First-principles data

BiIn3S6 (P21/m) by HSE06 hybrid DFT (remark: doubtful: it includes the strain energy of another functional's geometry) → formation energy -0.58 eV/atom